First-principles data

Calculations on a neutral Co-on-Hf antisite (20-fold site) in Hf3Co7Ni2 (space group C2/m) (36-atom cell, from the pure elements) with r2SCAN yield a formation energy of 3.30 eV.
With r2SCAN, we obtain for a neutral Mg_Sn center (site 3 of 3) in La2MgPt3Sn4 (space group #115) (30 atoms per supercell) a mean outward shift of the defect site's first shell of neighbours of -0.118 Å and a largest shift of a host atom of 0.227 Å.
Calculations on a neutral V_Pd center (next to 2 Ni, 2 Pd and 6 Si) in IrNi4Pd3Si8 (space group #8) (32-atom cell, μ_i = μ_i(pure element)) with r2SCAN yield a formation energy of 2.10 eV.
With r2SCAN, we obtain for a W_Mg center (6-fold site) in Mg3Nb6O11 (space group #164) (substituted fraction x = 1/6) a net spin moment of the cell of 2.001 μB.
Calculations on the (001) surface of MgYGe (space group I4/mmm) (15.1 Å film) with PBEsol yield a density of states within about 0.2 eV of the Fermi level of 0.295 states/eV per atom.
With HLE16, we obtain for tetragonal silver cadmium iodide (space group #121) an electron effective mass of 0.59 electron masses.
With PET-OMat-S (machine-learned potential), we obtain for Cu2In2Pb3 (space group #10) a volume of 25.0 Å³ per atom.
Calculations on a (100) surface slab of AgIn (thickness t ≈ 13 Å (ordered-cell indices), Al substitution at the outermost In sites) with PBEsol yield a work function of 4.37 eV.
Calculations on Sn3Si5 (space group P-4m2) with r2SCAN yield a calculated widest gap near the Fermi level of 0.345 eV and a calculated gap between filled and empty levels of 0.345 eV.
With MACE-MPA-0 (machine-learned potential), we obtain for B3O15P3Pb2Sr (space group #5) a highest zone-centre vibration of the computed cell of 1118 cm⁻¹ and an energy of mixing from PbBPO5 and SrBPO5 in the P3221 structure of -0.141 meV/atom.
Calculations on a neutral Fe_Ta center in FeRu2Ta (space group #225) (32-atom cell, μ_i = μ_i(pure element)) with PBEsol yield a formation energy of 1.60 eV.
With PBEsol, we obtain for a La_Ca center in CaGe2PtSi (space group #107) (20% La-doped) a density of states within about 0.4 eV of the Fermi level of 0.314 states/eV per atom.
Calculations on Ag2Ge3RhSc3 (space group #38) with optB86b-vdW (remark: doubtful: it includes the strain energy of another functional's geometry) yield an energy of mixing from ScRhGe and ScAgGe in the P-62m structure of 25.46 meV/atom.
With HSE06, we obtain for the (010) In5LaRh6 surface (space group #65) (slab thickness = 20.4 Å) a calculated band gap of 0.00 eV.
With vdW-DF2, we obtain for a neutral Al vacancy (next to 11 Al and 1 In) in InAl8 (space group I4/mmm) (27-atom cell) (remark: doubtful) a density of states within about 0.4 eV of the Fermi level of 0.413 states/eV per atom.
Calculations on a Ga_Al center in AlCr2S6Sc (space group #146) (substituted fraction x = 1/4) with PBEsol+DMFT yield a largest lasting moment of a d shell in the paramagnet of 3.097 μB and a largest instantaneous moment of a d shell of 3.312 μB.
Calculations on C6Cr23 (space group #225) with SCAN yield a density of states within about 0.4 eV of the Fermi level of 0.780 states/eV per atom.
Calculations on the (001) Au5Pd4 surface (space group #71) (slab thickness = 11.9 Å) with LDA yield a density of states within about 0.2 eV of the Fermi level of 0.713 states/eV per atom.
With PBEsol, we obtain for an In_Tl center in PdTlYb (space group #157) (substituted fraction x = 1/9) a substitution energy of -0.39 eV.
Calculations on the (110) surface of ZrWO4 (space group I41/amd) (7.0 Å film) with MS0 (remark: doubtful: it includes the strain energy of another functional's geometry) yield a surface energy of 0.99 J/m².
With HSE06, we obtain for the (100) K2PdS2 surface (space group #71) (slab thickness = 5.4 Å) a calculated band gap of 0.00 eV.
Calculations on a neutral V_Te center (next to 3 Ba and 3 Sn) in Ba2SnTe3 (space group #164) (24 atoms per supercell) with PBEsol (remark: doubtful) yield a calculated widest gap near the Fermi level of 0.773 eV.
With r2SCAN, we obtain for GeO8Si2Zn2 (space group #12) a mean distance from Zn to its 6 nearest neighbours of 2.126 Å.
With PET-OMat-S (machine-learned potential), we obtain for AgMo6 (space group #69) a formation energy of 0.14 eV per atom.
Calculations on CMn8N (space group #225) with PBEsol (remark: doubtful) yield a magnetic moment of 0.16 μB per atom.
Calculations on a (001) surface slab of Rh3Ti2 (thickness ≈ 8 Å) with HISS yield a calculated band gap of 0.00 eV.
Calculations on Au2MgSc3 (space group #26) with r2SCAN yield a lattice constant a of 4.631 Å, a lattice constant b of 8.422 Å and a lattice constant c of 6.406 Å.
Calculations on the (11-20) surface of BaPd2Ga (space group R-3m) (8.8 Å film) with PBEsol yield a work function of 3.27 eV.
With r²SCAN+SOC, we obtain for a neutral V_Ag center in AgBaBi (space group #187) (24-atom cell, μ_i = μ_i(pure element)) (remark: doubtful: it includes the strain energy of another functional's geometry) a formation energy of 0.25 eV.
With r²SCAN+SOC, we obtain for Ge2Ti2W (space group #127) a density of states within about 0.2 eV of the Fermi level of 0.323 states/eV per atom.
With HSE06, we obtain for the (010) O5Sr2Zn3 surface (space group #71) (slab thickness = 4.2 Å) an ionization energy of 5.66 eV.
Calculations on a neutral V_In center (site 2 of 3) in Ag6BaIn6 (space group #12) (26 atoms per supercell) with PBEsol yield a density of states within about 0.4 eV of the Fermi level of 0.388 states/eV per atom.